* Ni$_{9}$Zn$_{2}$Sb (P4/mmm, #123), neutral V$_\text{Ni}$ (site 2 of 4), 48 atoms/cell: SOGGA density of states within about 0.4 eV of the Fermi energy 1.117 states/eV per atom, spin polarisation in the vicinity of the Fermi level -28.31 %, net spin magnetic moment per cell 8.78 μ_B, largest local spin magnetic moment μ$_{spin}$ 0.479 μ_B
* Rh$_{2}$NiSn (Fm$\bar{3}$m, #225): AM05 density of states within about 0.4 eV of the Fermi energy 1.288 states/eV per atom, largest local spin magnetic moment μ$_{spin}$ 0.570 μ_B
* Fe$_{2}$Co$_{2}$PtNi$_{7}$ (P4/mmm, #123), Pb$_\text{Pt}$, 1 out of 4: PBEsol density of states within about 0.4 eV of the Fermi energy 1.064 states/eV per atom, spin polarisation in the vicinity of the Fermi level -41.69 %, net spin magnetic moment per cell 50.69 μ_B, largest local spin magnetic moment μ$_{spin}$ 2.755 μ_B
* Ta$_{2}$GaC MAX phase (P6$_{3}$/mmc, #194), Mn$_\text{Ga}$, 1 out of 8: HSE06 density of states within about 0.4 eV of the Fermi energy 0.293 states/eV per atom, spin polarisation in the vicinity of the Fermi level -1.44 %, net spin magnetic moment per cell 3.786 μ_B, largest local spin magnetic moment μ$_{spin}$ 4.354 μ_B
* beta-WP$_{2}$, S$_\text{P}$ (4-fold site), 1 out of 24: r²SCAN density of states within about 0.4 eV of the Fermi energy 0.164 states/eV per atom
* Sc$_{8}$Bi$_{3}$AsTe$_{4}$ (R$\bar{3}$m, #166): WC density of states within about 0.4 eV of the Fermi energy 0.544 states/eV per atom
* CoAg$_{2}$CuSn$_{4}$ (P2/m, #10): r²SCAN density of states within about 0.4 eV of the Fermi energy 0.486 states/eV per atom
* Ca2ZnGa4Al3 (C222): PBEsol density of states within about 0.4 eV of the Fermi energy 0.231 states/eV per atom